First-principles data

## Ca$_{7}$Pt$_{24}$GeO$_{48}$ in Cmm2, No. 35, without spin polarization
r²SCAN results
D$_{calc}$: 10.13 g/cm³
cohesive energy (E$_{coh}$): 4.81 eV atom⁻¹

## BaYCuTe$_{3}$ in Cmcm, No. 63
r²SCAN+rVV10 results
donor level depth E$_{C}$ − E$_{D}$ (hydrogenic model): 38.9 meV
hydrogenic donor radius: 12.0 Å
ε$_{static}$ (point-charge screening): 15.4